Simulation summary

Formula & Space group & Case & Method & Result \\
\hline
AgHgF3 & Pm-3m & - & LDA (VWN) & DOS near E$_F$ (about ±0.2 eV) 0.186 states/eV per atom \\
triclinic PdO$_2$F$_5$ & P1 & under uniaxial strain of +1.2% in the [001] direction & rev-vdW-DF2 & computed energy band gap 0.00 eV \\
Li2HgGeS2Se2 & Fmm2 & - & hybrid DFT (HSE06) & K$_0$ 39 GPa \\
orthorhombic carbon diselenide & Cmce & at 4 GPa & HSE06+D3(BJ) & V/N 21.5 Å³/atom \\